First-principles data

r²SCAN gives an Al_Zn center in Hg2Se3Zn in #5 (25% Al) a unit-cell edge length a of 6.674 Å, a b-axis lattice constant of 4.640 Å, a length of lattice vector c of 9.966 Å, an average distance from the impurity site to the 4 nearest atoms of 2.437 Å and a lattice volume change on a per-atom basis of 0.038 %.

r²SCAN predicts that Al6NbTi in #12 has a unit-cell edge length a of 9.403 Å, a b-axis lattice constant of 3.823 Å and a length of lattice vector c of 7.661 Å.

LDA predicts that a Sb_Mg center in ordered Mg0.5Zn0.5O in #115 (1 in 8) has a unit-cell edge length a of 3.257 Å, a length of lattice vector c of 4.484 Å, an average distance from the impurity site to the 4 nearest atoms of 2.162 Å and a lattice volume change on a per-atom basis of 3.855 %.

PBE gives ordered Cd0.5Hg0.5Te in #160 a unit-cell edge length a of 4.698 Å and a length of lattice vector c of 22.96 Å.

PBEsol gives Ge substituting for Si in B20 NiSi in P213 (6.25% Ge) a unit-cell edge length a of 4.482 Å, an average distance from the impurity site to the 7 nearest atoms of 2.456 Å and a lattice volume change on a per-atom basis of 0.835 %.

PBEsol predicts that a N_O center in quartz (silicon dioxide) in #154 (16.7% N) has a unit-cell edge length a of 4.972 Å, a length of lattice vector c of 5.474 Å and an average distance from the impurity site to the 2 nearest atoms of 1.704 Å.

LDA predicts that MoGeSi in I4mm has a unit-cell edge length a of 3.231 Å, a length of lattice vector c of 7.970 Å, a mass per unit volume of 7.851 g/cm^3, a ⟨d_NN⟩ of 2.604 Å and a shortest interatomic distance of 2.601 Å.

PBEsol gives an As_S center (site 2 of 7) in Cd5S7Zn2 in #160 (14.3% As) a unit-cell edge length a of 3.987 Å, a length of lattice vector c of 71.41 Å, an average distance from the impurity site to the 4 nearest atoms of 2.633 Å and a lattice volume change on a per-atom basis of 1.102 %.